Simulation summary

| Crystal | Space group | Case | Method | Remark | Result |
|---|---|---|---|---|---|
| Ag3SbTe4 | Pmn2_1, No. 31 | hafnium substitutional on antimony, substituted fraction x = 1/4 | optB88-vdW | doubtful: it includes the strain energy of another functional's geometry | substitution energy -2.0 eV |
| Ga4NAs2Sb | I-4, No. 82 | phosphorus substitutional on nitrogen, substituted fraction x = 1/4 | optPBE-vdW | - | theoretical gap between filled and empty levels 0.000 eV |
| Heusler NbCo2Al | Fm-3m, No. 225 | copper substitutional on cobalt, 6.25% Cu-doped | DFT-r2SCAN | - | density of states within about 0.4 eV of the Fermi level 0.272 states/eV per atom; spin polarisation near the Fermi level 33.52 %; net spin moment of the cell 16.43 μB; largest spin moment on one atom 1.296 μB |
| Hf2Zr2S5Te3 | Pm, No. 6 | - | DFT (LDA) | - | density of states within about 0.4 eV of the Fermi level 0.192 states/eV per atom |